Within DFT-r2SCAN, the (11-22) surface of ZrRhSn [P-62c] (ending in Rh over Sn and, on the other side, ending in Rh over ZrRh) is found to have a γ<sub>avg</sub> of 1.42 J/m^2 and a mean direction-averaged surface stress (tensile positive) of 1.9 N/m. a (110)-oriented cubic Laves phase LaAl<sub>2</sub> surface [Fd-3m] (terminated by Al over LaAl and, on the other side, terminated by LaAl over Al) was studied in DFT-r2SCAN, where its γ<sub>avg</sub> equals 1.23 J/m^2 and its mean direction-averaged surface stress (tensile positive) equals 1.1 N/m.